* K3Ag [Pm-3m]: RPBE (remark: doubtful: the cell and its end members may not have kept one structure) mixing energy relative to K and Ag in the Fm-3m structure 71.87 meV per atom
* cubic KAg₃ [Pm-3m, No. 221]: RPBE (remark: doubtful: the cell and its end members may not have kept one structure) mixing energy relative to K and Ag in the Fm-3m structure 245.8 meV per atom
* tetragonal KAg [P4/mmm, No. 123]: PET-OMat-S (machine-learned potential) (remark: doubtful: the cell and its end members may not have kept one structure) mixing energy relative to K and Ag in the Fm-3m structure 72.90 meV per atom